Calculated properties

Formula; System; Functional; Remark; 7th highest harmonic frequency of the guest (host atoms fixed) [cm-1]; 8th highest harmonic frequency of the guest (host atoms fixed) [cm-1]; 9th highest harmonic frequency of the guest (host atoms fixed) [cm-1]; 10th highest harmonic frequency of the guest (host atoms fixed) [cm-1]; 11th highest harmonic frequency of the guest (host atoms fixed) [cm-1]; 12th highest harmonic frequency of the guest (host atoms fixed) [cm-1]
densified SiO2 glass; one CH4 molecule, at rest in the lowest-energy site of one cell, centered 2.97 Å from the nearest atom of the pristine glass, shortest contact H–O 2.52 Å; r2SCAN+rVV10; the glass is a bond-switching model; 1320; 1300; 1300; 280; 200; 180